Calculated properties

Q: What does DFT (r2SCAN) give for MgLaNi2Ga2 in #164?
A: The lattice parameter along the a axis is 4.201 angstrom and the c is 7.067 angstrom.

Q: What does DFT (r2SCAN) give for LaCoBC in #129?
A: The DOS within ~0.2 eV of E_F is 0.679 states/eV per atom, the DOS spin polarization near E_F is -70.99 % and the maximum local spin moment is 0.841 Bohr magnetons.

Q: What does PET-OMat-S (machine-learned potential) give for ordered Hf2Te0.5S0.5 in #38?
A: The atomic volume is 21.5 Å³/atom.

Task: estimate the DFT (r2SCAN) result for neutral antisite Pd on the Cu sublattice (site 2 of 2) in Cu2PdSn in #31 (supercell of 32 atoms).
Answer: mean outward displacement of first-shell atoms from the defect site 0.029 angstrom and max. displacement of host atoms 0.103 angstrom

Q: What does mBEEF give for Nb on the Ti site (3-fold site) in Ti4GaC3 in #194 (3.12% Nb doping)?
A: The DOS within ~0.4 eV of E_F is 0.251 states/eV per atom.

Q: What does r2SCAN+rVV10 give for neutral antisite La on the Mn sublattice in LaMn2Rh3 in #191 (supercell size: 36 atoms, reference: pure elements)?
A: The formation enthalpy is 0.53 eV.

Q: What does DFT (LDA) give for a (110)-oriented film of Cs2In2As2S (slab thickness of about 12 Å, indexed in the ordered cell, Cs atoms nearest the surface replaced with K)?
A: The calculated band-gap energy is 0.93 eV.

Q: What does DFT (r2SCAN) give for Zr on the Sc site (next to 2 Cu and 10 Ga) in Sc3Cu2Ga9 in #12 (1 of 6 replaced)?
A: The substitution energy E_sub is 0.30 eV.